DFT results

Crystal & Symmetry & Case & Method & Remark & Result & observed \\
\hline
B2 iron rhodium & - & - & PBEsol & - & net spin moment 2.10 μ_B/atom & saturation moment per atom 1.85 μB (CsCl-type, polycrystal, 52.0 at.% Rh; high-temperature ferromagnetic phase, extrapolated to 0 K, magnetization) \\
monoclinic Ni$_3$CoGeSi$_3$ & Pm & under biaxial strain of +1% in the (010) plane & r2SCAN & - & first-shell Ge bond distance (max.) 2.648 Å; lattice strain Δd/d$_0$ of the (010) planes -1.617 % & - \\
PbCsI$_2$Br perovskite & P4/mmm & - & r2SCAN & - & lattice parameter a 6.364 Å; unit-cell edge length c 5.928 Å; crystal density 4.660 g cm⁻³; mean nearest-neighbour (NN) spacing 3.328 Å & - \\
trigonal ordered GeS$_{1.5}$Se$_{0.5}$ & P3m1 & - & PBE+D3(BJ) & - & formation enthalpy -0.28 eV per atom & - \\
rhombohedral HgAu$_3$MnBe$_3$ & R3 & +3% biaxial strain in (0001), no Poisson relaxation & PBEsol & doubtful & E(ε) − E(0) 20.37 meV atom⁻¹ & - \\
Sb$_2$Se$_2$Te & - & 2D slab & PBEsol & doubtful & CBM depth below vacuum 4.77 eV & - \\
cubic MnPd$_6$O$_8$ & Fm-3m & - & SCAN & - & net spin moment 0.19 μ_B/atom & - \\
perovskite-type rubidium niobate & Amm2 & - & PBE & - & formation enthalpy -2.38 eV per atom & - \\
monoclinic Si$_4$C$_3$Ge & Cm & - & r2SCAN & - & DOS within ~0.2 eV of E$_F$ 0.125 states/eV per atom & - \\
SiGe & P63/mmc & on the lattice of SiSn & SevenNet-l3i5 (machine-learned potential) & - & bulk elastic modulus 15 GPa & - \\
cubic perovskite PZO & - & - & HSE06 & - & calculated min. direct gap 3.500 eV & - \\
tetragonal SnIn$_2$La & P4/mmm & under biaxial strain of +1.5% in the (110) plane & PBE & doubtful: the k-mesh, or the interpolation on it, may be too coarse & DOS within ~0.2 eV of E$_F$ 0.626 states/eV per atom; mean Fermi speed 4.793 10⁵ m/s & - \\